Calculations on CH2C* → CH2* + C* on Al-terminated NiAl(100) with optB88-vdW//rev-vdW-DF2 (remark: the same calculation in rev-vdW-DF2 missed its lab check) yield a barrier height from the adsorbed reactant to the transition state of 1.37 eV.

With binary-encounter-Bethe (BEB) theory on G0W0 levels//ωB97X-D3(BJ), we obtain for gaseous Ti(SiH3)Cl3 (name: trichloro(silyl)titanium) (remark: not checked against measurements) a total ionisation cross section σ_ion for 70 eV electrons of 18.2 Å², a total ionisation cross section σ_ion for 100 eV electrons of 17.3 Å², a total ionisation cross section σ_ion for 200 eV electrons of 13.3 Å², a total ionisation cross section σ_ion for 500 eV electrons of 7.65 Å² and a total ionisation cross section σ_ion for 1000 eV electrons of 4.59 Å².

With HSE06, we obtain for substitutional yttrium on the zirconium site complexed with substitutional aluminum on the zirconium site in monoclinic zirconia (charge -1, spin 1/2, about C1 symmetry, nucleus: Al with 6 O at 1.86 to 2.12 Å, part of the defect, 1.89 Å from the atom with the most spin) (remark: this charge is never the stable one; the isotropic part lacks core polarization) a smallest-magnitude principal value of the ²⁷Al hyperfine tensor of -12.2 MHz, an intermediate-magnitude principal component of A(²⁷Al) of -14.4 MHz and a largest-magnitude principal component of A(²⁷Al) of -15.0 MHz.

Calculations on the vapor-phase conversion of ReF6 and TiCl4 into ReClF5 and TiCl3F by exchange of ligands with r²SCAN-D4//ωB97X-D3(BJ) (remark: not checked against measurements; strong spin-orbit coupling is left out) yield a ΔH_rxn at 298 K of -17.9 kJ/mol.

With rev-vdW-DF2, we obtain for the reaction HCOOH* → HCO* + OH* on Ir(111) precovered with 1.9 (Cp) per nm² (surface cell area 1.61 nm²) (remark: this method missed its lab check on clean surfaces' barriers; the layer has a lower arrangement that the search missed; any barrier to entering the layer is left out) a TS energy vs. gas-phase reactant of -0.31 eV.

Calculations on an As dangling bond backed by one each of As, Ga and In, with an Cl atom added, near the interface of Al2O3 on As-terminated In0.5Ga0.5As(001) (1.3 Å deep in In0.5Ga0.5As, measured from interface 2, its As-terminated (001) bottom face adjoining Al2O3) with HSE06 (remark: one site in one model; the passivant also bonds to other atoms; this method missed its lab check) yield an isotropic As-75 hyperfine coupling constant of the atom with the largest spin density, charge state +1 of 74.8 MHz.

Calculations on La in solid solution in MoSi2 (molybdenum disilicide) [I4/mmm, tetragonal] (rich limits from the elemental reference phases or the onset of spontaneous vacancy formation, neglecting secondary compound phases) with RPBE on r²SCAN geometries (remark: the same calculation in r2SCAN missed its lab check; may not be converged with the cell's size; this route is in doubt) yield an equilibrium Ea for Si-vacancy-assisted diffusion from the ground-state site, Mo-rich of 1.02 eV and an equilibrium Ea for Si-vacancy-assisted diffusion from the ground-state site, Si-rich of 1.71 eV.

With PBEsol ΔSCF on r²SCAN+rVV10 geometries, we obtain for a Cl atom (bonded to Zr; accepting an H bond from O; one of 4 alike) of intact adsorbed ZrCl4 on hydroxylated MgO(111) surface with 13.1 bridging OH groups per nm² (adsorbed at an areal density of 1.09/nm²) (remark: its lab check passed, but had no case like this) a binding energy Eb of the chlorine 2p3/2 level with respect to the vacuum level of the surface without adsorbates (calibrated to one measured line) of 200.76 eV.